DFT results

gaseous Y(allyl)3⁻ (doublet, anion of: tris(allyl)yttrium) was studied in ωB97X-D3(BJ), where its shortest Y-C distance (center to ligand) equals 2.502 Å, its longest Y-C distance (center to ligand) equals 2.629 Å, its smallest allyl-Y-allyl angle equals 108 degrees and its largest allyl-Y-allyl angle equals 127 degrees.